KNaZr₂O₆ (space group No. 8) / DFT (r2SCAN) / mean distance from K to its 7 nearest neighbours 2.788 Å / mean distance from Na to its 7 nearest neighbours 2.590 Å